First-principles data

Task: estimate the optB86b-vdW result for a parallel bilayer of CdI2-type ZnBr2 on PtSe2 midway between AbC AbC and AbC BcA stacking (anion positions in capital letters, lowest plane first, strained to remove the lattice mismatch) (remark: not checked against measurements).
Answer: Δφ (electrostatic potential in vacuum, above minus below) 175.9 mV

Task: estimate the TASK result for an As vacancy near the interface of Al2O3 on In-terminated InAs(001) (5.1 Å into the InAs from interface 1, the upper cation-terminated (001) face of InAs against Al2O3, at a site bonded to 4 In) (remark: one site in one model; the defect moves or rebonds away from this site; the same calculation in HSE06 missed its lab check).
Answer: effective U for charge state -2 -0.31 eV

Q: What does r2SCAN+rVV10 give for the band of the bend of OH bonded to two Zn (mixed with the twist of SiH2 bonded to two O; torsion of OH bonded to Si; the higher in wavenumber of 2 such; one mode per cell) at the reacting site after the step O-SiH3* + H2O → O-SiH2(OH)* + H2 (earlier: SiH3(NiPr2) binds at O-H and loses NiPr2 as HNiPr2) on amorphous InGaZnO₄ slab bearing 6.9 OH per square nanometer of surface (simulation cell of 1.2 nm²) (remark: not checked against measurements; one small patch, and a learned potential made the glass; the product may have lower forms)?
A: The infrared band strength per cell for out-of-plane polarisation is 2.0 km/mol.

Task: estimate the transition-state theory on r2SCAN+rVV10 result for the reaction Zn-O + CH3OH → Zn-OCH3 + H-O of one molecule with one Zn-O bond in amorphous Zn2SiO4 (at one 2.11 Å bond picked as typical, with the attacked Zn bonded to 4 O, and the leaving O to 1 Si and 3 Zn at angles of 83°, 85° and 125° to the bond) (remark: not checked against measurements; a learned potential made the glass; other bonds change too; may be several orders of magnitude too high; the search is unsure in glasses with a metal; includes the molecule's move from another atom, where it may react more easily; a higher saddle may lie on the way; no tunnelling or back reaction).
Answer: log10(k/s⁻¹) at 25 °C, with the molecule already next to the bond 0.8

Task: estimate the r2SCAN+rVV10 result for an O vacancy near the SiO₂/Si(001) interface (model 3) (0.9 Å into the Si from interface 1, total charge 0, reaction: Si-Si + H2 → Si-H + H-Si) (remark: one path at one site in one model; not checked against measurements).
Answer: forward activation energy 1.48 eV, back-reaction barrier, E_b,rev 2.01 eV and total-energy change from initial to final state -0.53 eV

Q: What does r2SCAN give for an In atom (bonded to 5 O; 3.62 Å from the defect) at an O vacancy (charge +2; the missing O was bonded to 2 Ga and 2 Zn; nearest metals Ga at 2.1 Å, Zn at 2.2 Å, Zn at 2.5 Å, Ga at 2.6 Å and Ga at 3.4 Å) in In-Ga-Zn oxide (amorphous, 1:2:1 metal atomic ratio) (remark: such values missed their lab check, which had only other elements; a learned potential made the glass)?
A: The ¹¹⁵In nuclear quadrupole coupling constant (C_Q) is 328 MHz and the quadrupole asymmetry parameter η is 0.81.

Task: estimate the RPBE result for an isolated W adatom on Ta(110) with 0.25 ML of W substituted into the surface layer (remark: the same calculation in r2SCAN+rVV10 missed its lab check on metal adatoms; the added element's arrangement is assumed).
Answer: E_ads (vs. isolated atom, negative = bound) -6.422 eV

Q: What does PBEsol give for the band of the Hf-F stretch of F bonded to two Hf (3 modes per cell) on amorphous HfO2 with 6.7 F per nm² (1.2 nm² cell) (remark: such values missed their lab check in r2SCAN+rVV10; one small patch, and a learned potential made the glass; less sure, as it couples to atoms that were held)?
A: The mean harmonic wavenumber weighted by IR intensity is 466 cm^-1.